Fe3Ir3Ga2 in P4/nmm | DFT (r2SCAN) | heat of formation -0.32 eV atom⁻¹
ZnPH in Cc | DFT (r2SCAN) | volume per atom 16.6 Å³/atom
MnCl2 in Cm | DFT (PBE) | mass density 2.87 g/cm³ | decomposition energy (negative if stable) 35 meV atom⁻¹ | crystal binding energy relative to isolated atoms 3.33 eV atom⁻¹ [experiment: MnCl2 (R-3m): density = 2.93 g/cm³, cohesive energy = 3.5 eV per atom (heats of formation)]
YCuSb2 in P4/nmm | hybrid DFT (HSE06) | calculated VBM–CBM gap 0.00 eV
RbGeH3 in P21/m | r²SCAN+rVV10 | mass density 2.95 g/cm³ | decomposition energy (negative if stable) -45 meV atom⁻¹ | crystal binding energy relative to isolated atoms 2.58 eV atom⁻¹
Hf3Mo3Ir2 in R32 | DFT (r2SCAN) | mass density 14.69 g/cm³ | crystal binding energy relative to isolated atoms 6.66 eV atom⁻¹ | total DOS at the Fermi energy 0.75 per eV per atom
TaMo4Sb4 in I4/m | DFT (r2SCAN) | volume per atom 20.0 Å³/atom
Sc3Co4Al in R-3m | DFT (r2SCAN) | heat of formation -0.31 eV atom⁻¹